r2SCAN gives intermetallic Pd8InAl2 in C2/m a nearest-neighbour bond length d(Pd–Al) of 2.50 angstrom and a nearest-neighbour bond length d(Pd–In) of 2.64 angstrom.
r2SCAN predicts that Mn4InGeC2 in P-6m2 has a nearest-neighbour bond length d(Mn–C) of 1.98 angstrom, a nearest-neighbour bond length d(Mn–Ge) of 2.54 angstrom and a nearest-neighbour bond length d(Mn–In) of 2.87 angstrom.
r²SCAN+rVV10 predicts that C14H16N2O3 in P-1 has a nearest-neighbour bond length d(C–H) of 1.08 angstrom, a nearest-neighbour bond length d(C–O) of 1.22 angstrom, a nearest-neighbour bond length d(C–N) of 1.32 angstrom, a shortest C–C distance of 1.37 angstrom and a shortest N–N distance of 1.37 angstrom.
r²SCAN+rVV10 gives sodium thallium niobium chloride (NaTlNbCl6) in P-31c a nearest-neighbour bond length d(Nb–Cl) of 2.43 angstrom, a nearest-neighbour bond length d(Na–Cl) of 2.76 angstrom and a nearest-neighbour bond length d(Tl–Cl) of 3.13 angstrom.
r2SCAN predicts that UCTe in P4/nmm has a nearest-neighbour bond length d(U–C) of 2.27 angstrom and a nearest-neighbour bond length d(U–Te) of 3.20 angstrom.
r2SCAN predicts that intermetallic Mg3Fe2Ga in Fd-3m has a shortest Fe–Fe distance of 2.46 angstrom, a nearest-neighbour bond length d(Fe–Ga) of 2.50 angstrom and a nearest-neighbour bond length d(Mg–Fe) of 2.96 angstrom.
r²SCAN+rVV10 predicts that cesium holmium neptunium selenide (Cs2Ho2NpSe6) in C2/m has a nearest-neighbour bond length d(Np–Se) of 2.83 angstrom, a nearest-neighbour bond length d(Ho–Se) of 2.85 angstrom and a nearest-neighbour bond length d(Cs–Se) of 3.58 angstrom.
r2SCAN predicts that intermetallic ScRh3Al2 in P-3m1 has a nearest-neighbour bond length d(Rh–Al) of 2.54 angstrom and a nearest-neighbour bond length d(Sc–Rh) of 2.65 angstrom.
r²SCAN+rVV10 predicts that cesium scandium tin sulfide (Cs3Sc3SnS8) in R-3m has a nearest-neighbour bond length d(Sn–S) of 2.59 angstrom, a nearest-neighbour bond length d(Sc–S) of 2.60 angstrom and a nearest-neighbour bond length d(Cs–S) of 3.43 angstrom.
r²SCAN+rVV10 gives Rb2AuSbBr6 in P1 a nearest-neighbour bond length d(Au–Br) of 2.40 angstrom, a nearest-neighbour bond length d(Sb–Br) of 2.64 angstrom and a nearest-neighbour bond length d(Rb–Br) of 3.39 angstrom.
r²SCAN+rVV10 predicts that C2H10N2OS3W in P21/c has a nearest-neighbour bond length d(N–H) of 1.03 angstrom, a nearest-neighbour bond length d(H–C) of 1.09 angstrom, a nearest-neighbour bond length d(H–O) of 1.73 angstrom, a nearest-neighbour bond length d(W–O) of 1.77 angstrom and a nearest-neighbour bond length d(W–S) of 2.18 angstrom.
r2SCAN gives intermetallic Ca5Mg4Ag in P4/mmm a nearest-neighbour bond length d(Ca–Ag) of 3.24 angstrom and a nearest-neighbour bond length d(Ca–Mg) of 3.41 angstrom.
r2SCAN predicts that hafnium germanide (HfGe) in Fm-3m has a nearest-neighbour bond length d(Hf–Ge) of 2.71 angstrom.
r²SCAN+rVV10 gives C17H16O3 in P-1 a nearest-neighbour bond length d(C–H) of 1.08 angstrom, a nearest-neighbour bond length d(C–O) of 1.24 angstrom and a shortest C–C distance of 1.35 angstrom.
r²SCAN+rVV10 predicts that barium indium arsenide (BaIn2As) in P4mm has a nearest-neighbour bond length d(In–As) of 2.97 angstrom and a nearest-neighbour bond length d(Ba–As) of 3.37 angstrom.
r2SCAN predicts that strontium cobalt ruthenium arsenide (SrCoRuAs2) in I-4m2 has a nearest-neighbour bond length d(Co–As) of 2.37 angstrom, a nearest-neighbour bond length d(Ru–As) of 2.37 angstrom and a nearest-neighbour bond length d(Sr–As) of 3.30 angstrom.
r2SCAN gives intermetallic YHfCu2Ga2 in P-6m2 a nearest-neighbour bond length d(Cu–Ga) of 2.45 angstrom, a nearest-neighbour bond length d(Hf–Cu) of 2.79 angstrom and a nearest-neighbour bond length d(Y–Ga) of 3.08 angstrom.
r²SCAN+rVV10 predicts that C9H9NO3S in P-1 has a nearest-neighbour bond length d(C–H) of 1.08 angstrom, a nearest-neighbour bond length d(C–O) of 1.22 angstrom, a shortest C–C distance of 1.38 angstrom, a nearest-neighbour bond length d(C–N) of 1.40 angstrom and a nearest-neighbour bond length d(O–S) of 1.44 angstrom.
r2SCAN gives uranium neptunium niobium nitride (U2Np3NbN6) in C2/m a nearest-neighbour bond length d(Nb–N) of 2.27 angstrom, a nearest-neighbour bond length d(U–N) of 2.35 angstrom and a nearest-neighbour bond length d(Np–N) of 2.46 angstrom.
r2SCAN gives lanthanum palladium gold arsenide (La2Pd3AuAs4) in P-4m2 a nearest-neighbour bond length d(Pd–As) of 2.48 angstrom, a nearest-neighbour bond length d(Au–As) of 2.63 angstrom and a nearest-neighbour bond length d(La–As) of 3.32 angstrom.
r²SCAN+rVV10 predicts that lanthanum rhodium telluride (La2RhTe) in P2_1/m has a nearest-neighbour bond length d(La–Rh) of 2.87 angstrom and a nearest-neighbour bond length d(La–Te) of 3.29 angstrom.
r²SCAN+rVV10 gives K2SeS5 in P1 a shortest S–S distance of 2.01 angstrom, a nearest-neighbour bond length d(Se–S) of 2.14 angstrom and a nearest-neighbour bond length d(K–S) of 3.21 angstrom.
r²SCAN+rVV10 gives actinium uranium sulfide (Ac5U2S12) in C2/m a nearest-neighbour bond length d(U–S) of 2.60 angstrom and a nearest-neighbour bond length d(Ac–S) of 2.93 angstrom.
r2SCAN predicts that hafnium nickel phosphide (Hf4NiP) in P4/mcc has a shortest Ni–Ni distance of 2.63 angstrom, a shortest P–P distance of 2.63 angstrom and a nearest-neighbour bond length d(Hf–Ni) of 2.71 angstrom.
r²SCAN+rVV10 predicts that C3H7ClOSn in P21/c has a nearest-neighbour bond length d(H–C) of 1.09 angstrom, a nearest-neighbour bond length d(C–O) of 1.44 angstrom, a nearest-neighbour bond length d(Sn–O) of 2.13 angstrom and a nearest-neighbour bond length d(Sn–Cl) of 2.56 angstrom.
r²SCAN+rVV10 gives Fr3Ca2I7 in I4/mmm a nearest-neighbour bond length d(Ca–I) of 3.05 angstrom and a nearest-neighbour bond length d(Fr–I) of 3.85 angstrom.
r2SCAN gives intermetallic Ca2AuAl7 in P4mm a nearest-neighbour bond length d(Au–Al) of 2.50 angstrom, a shortest Al–Al distance of 2.57 angstrom, a nearest-neighbour bond length d(Ca–Al) of 3.23 angstrom and a nearest-neighbour bond length d(Ca–Au) of 3.23 angstrom.
r²SCAN+rVV10 predicts that yttrium cadmium indium chloride (YCdInCl6) in P-31c has a nearest-neighbour bond length d(Cd–Cl) of 2.63 angstrom, a nearest-neighbour bond length d(Y–Cl) of 2.64 angstrom and a nearest-neighbour bond length d(In–Cl) of 3.13 angstrom.
r²SCAN+rVV10 gives Sr8P5Te in I-4 a nearest-neighbour bond length d(Sr–P) of 3.03 angstrom and a nearest-neighbour bond length d(Sr–Te) of 3.23 angstrom.
r2SCAN predicts that intermetallic In5GaSn in Imma has a shortest Ga–Ga distance of 2.66 angstrom, a nearest-neighbour bond length d(In–Ga) of 3.00 angstrom, a shortest In–In distance of 3.01 angstrom and a nearest-neighbour bond length d(In–Sn) of 3.32 angstrom.
r2SCAN gives Ti2MoTc3 in P4/mmm a nearest-neighbour bond length d(Ti–Tc) of 2.66 angstrom and a nearest-neighbour bond length d(Mo–Tc) of 2.67 angstrom.
r2SCAN gives intermetallic Hf2AuAl3 in Fmmm a nearest-neighbour bond length d(Au–Al) of 2.55 angstrom and a nearest-neighbour bond length d(Hf–Al) of 2.99 angstrom.